Computed values

crystal  system  theory  remark  result
amorphous oxide of In and Ga in the atomic ratio 1:5  Ga atom (with a share of the trapped electrons; neighbours O at 1.89, 1.94 and 1.96 Å; nearest metal Ga at 2.55 Å; 1.41 Å from the defect) at an O vacancy (charge 0; the missing O was bonded to 3 Ga; nearest metals Ga at 1.4 Å, Ga at 1.7 Å, Ga at 2.8 Å, Ga at 3.1 Å and Ga at 3.3 Å)  LAK on r2SCAN geometries  such values missed their lab check; a learned potential made the glass; includes a lasting rearrangement of the glass; the sign means little, as η is near 1  nuclear quadrupole coupling constant C_Q of ⁷¹Ga 20.1 MHz; asymmetry parameter of the nuclear quadrupole interaction 0.96
amorphous oxide of Ga and Zn in the atomic ratio 5:1  Ga atom (bonded to 4 O; 3.26 Å from the defect) at interstitial H (charge +1; as a hydroxyl; nearest metals Ga at 2.3 Å, Ga at 2.3 Å, Ga at 2.5 Å, Ga at 3.3 Å and Ga at 3.3 Å)  HSE06 on r2SCAN geometries  such values missed their lab check; a learned potential made the glass  nuclear quadrupole coupling constant C_Q of ⁷¹Ga -17.0 MHz
amorphous Ga2O3  Ga atom (neighbours O at 1.86, 1.87 and 1.88 Å; H at 1.62 Å; nearest metal Ga at 3.03 Å; 1.62 Å from the defect) at an O vacancy holding two H (charge +2; as one H on metal and a hydroxyl; the missing O was bonded to 3 Ga; nearest metals Ga at 1.7 Å, Ga at 2.1 Å, Ga at 2.9 Å, Ga at 3.3 Å and Ga at 3.4 Å)  HSE06 on r2SCAN geometries  such values missed their lab check; a learned potential made the glass  nuclear quadrupole coupling constant C_Q of ⁷¹Ga 11.1 MHz; asymmetry parameter of the nuclear quadrupole interaction 0.82
amorphous oxide of Ga and Zn in the atomic ratio 2:1  Ga atom (bonded to 5 O; to 4 O without the defect; 2.55 Å from the defect) at interstitial H (charge +1; as a hydroxyl; nearest metals Zn at 2.4 Å, Zn at 2.5 Å, Ga at 2.6 Å, Zn at 2.7 Å and Ga at 3.0 Å)  HSE06 on r2SCAN geometries  such values missed their lab check; a learned potential made the glass; includes a lasting rearrangement of the glass  nuclear quadrupole coupling constant C_Q of ⁷¹Ga -16.4 MHz
amorphous oxide of In and Ga in the atomic ratio 1:2  Ga atom (bonded to 4 O; 3.84 Å from the defect) at an O vacancy with one H 3.4 Å away (charge +1; as H on metal; the missing O was bonded to 1 In and 3 Ga; the metals nearest to the vacant site are Ga at 1.8 Å, Ga at 2.0 Å, Ga at 2.2 Å, In at 2.7 Å and Ga at 3.3 Å)  r²SCAN  such values missed their lab check; a learned potential made the glass  nuclear quadrupole coupling constant C_Q of ⁷¹Ga 20.2 MHz; asymmetry parameter of the nuclear quadrupole interaction 0.59
amorphous phase of In-Ga-Zn-O with 1:4:1 cation stoichiometry  Ga atom (bonded to 4 O; 3.76 Å from the defect) at interstitial H (charge -1; as a hydroxyl; nearest metals Ga at 2.4 Å, Zn at 2.5 Å, Ga at 2.8 Å, In at 2.8 Å and Zn at 3.0 Å)  HSE06 on r2SCAN geometries  such values missed their lab check; a learned potential made the glass; metals trap two of the electrons, and in HSE06 such forms are almost never as stable as charge +1  nuclear quadrupole coupling constant C_Q of ⁷¹Ga -17.7 MHz
amorphous oxide of Ga and Zn in the atomic ratio 1:1  Ga atom (bonded to 4 O at 1.80 to 1.92 Å), defect-free, melt-quenched sample 6  HSE06 on r2SCAN geometries  such values missed their lab check; a learned potential made the glass  nuclear quadrupole coupling constant C_Q of ⁷¹Ga -15.0 MHz